| formula | case | theory | remark | result |
|---|---|---|---|---|
| Si3N4 on the polar faces of GaN | Si atom (bonded to 4 N at 1.72 to 1.82 Å; 3.0 Å from the defect's centre; 4.1 Å into the amorphous Si3N4 from the interface at the Ga face (0001) of GaN) at an N vacancy (charge +3; 5.1 Å into the amorphous Si3N4 from the interface at the Ga face (0001) of GaN) in a stack | HSE06 ΔSCF | atoms' shifts narrowly missed their lab check; one small model of the interface; includes a wider rearrangement of the stack; a lower structure may be missing; the frozen core made Si's shifts 12% too large in test molecules | Si 2p core-level shift relative to the same atom in the defect-free structure 1.61 eV |
| restructured form of amorphous Al₂O₃ with F | one impact of a neutral 25 eV Ar atom, incidence along the surface normal, impact parameter 0.41 Å with respect to Al at 1.6 Å depth and 1.94 Å with respect to O at 0.8 Å depth, surface temperature 0 K, depth counted downward from the top host atom | r²SCAN molecular dynamics | one trajectory, not a mean; a learned potential made the glass | depth coordinate of the projectile at time 1.2 fs -2.24 Å; depth coordinate of the projectile at time 7.1 fs -1.59 Å; depth coordinate of the projectile at time 13 fs -0.94 Å; depth coordinate of the projectile at time 19 fs -0.31 Å; depth coordinate of the projectile at time 25.4 fs 0.22 Å; depth coordinate of the projectile at time 28.3 fs 0.36 Å |
| polar orthorhombic Hf₀.₂₅Zr₀.₇₅O₂ (space group 29) with cation-site Gd at 6.25% and compensating O vacancies on 1.56% of the O sublattice | fully relaxed Zr₂₃Hf₇Gd₂O₆₃ supercell, one special quasi-random structure | HSE06 on r²SCAN+rVV10 geometries | not checked against measurements; 4f levels left out | theoretical band gap (counting any defect levels) 4.9 eV |
| splitting of the Si–Si linkage of SiH₃-SiH₃ (a cluster representing silicon) by HF dissolved in water | 1 further explicit water, etchant at 1 mol/L, direct path with no adduct | B3LYP-D4/C-PCM | this method missed its lab check; a structure keeps a stray imaginary mode | free energy difference at 25 °C between the two points that fix the ωB97M-V barrier (upper minus lower) 171.8 kJ/mol |
| clean GaAs(001)-β2(2×4) | neutral Ge atom on Ga's site, 2.55 nm² cell | HSE06-D3(BJ)//r²SCAN+rVV10 | r2SCAN+rVV10 missed its lab check; includes a rearrangement of the surface | E_seg (layer 6 → layer 2, fourfold site), negative if favorable -0.43 eV; energy of the atom in the fourth layer relative to the sixth layer -0.30 eV |
| amorphous InGaZn₄O₇ with an amorphous HfO₂ overlayer | Hf atom (bonded to 6 O at 2.02 to 2.35 Å and 1 F at 2.17 Å; bonded to the added F; 2.9 Å into the amorphous HfO2 from the interface) at an O vacancy with added F (charge +1; 1.8 Å into the amorphous HfO2 from the interface) in a stack | HSE06 ΔSCF | atoms' shifts narrowly missed their lab check; one small model of the interface; the frozen core made Hf's shifts 21% too large in test molecules | Hf 4f core-level shift relative to the same atom in the defect-free structure 0.47 eV |
| amorphous phase of In-Ga-Zn-O with 2:1:2 cation stoichiometry | O atom (neighbours Zn at 1.91 Å (which has 4 O), Ga at 1.94 Å (5 O), Ga at 1.97 Å (5 O), Zn at 2.25 Å (5 O)), non-defective cell, melt-quench realization 6, spectrum broadened by 1 eV, photon energies calibrated using the experimental ZnO peak | r²SCAN with half a core hole | such values missed their lab check; a learned potential made the glass | E_onset (O K-edge, σ = 0.25 Mb) 532.55 eV; absorption-weighted mean photon energy ⟨E⟩ at the O K edge from 528 to 548 eV 539.51 eV; energy position of peak 1 of 2 in the O K-edge X-ray absorption near-edge structure 534.3 eV; position of the 2nd of 2 oxygen K-edge absorption peaks 541.8 eV |
| CH₃NH(ads) → CH₂NH(ads) + H(ads) on tetragonal MoSi₂(110) (Mo/Si termination) | - | rev-vdW-DF2 | this method missed its lab check | energy barrier for the surface reaction from the adsorbed initial state 0.92 eV |